First-principles data

crystal; space group; case; theory; near-Fermi-level density of states (DOS, window half-width ≈ 0.4 eV) [states/eV per atom]
MgCuAl2; Cmcm; Au substituting for Cu, 12.5% Au; GGA-PBEsol; 0.270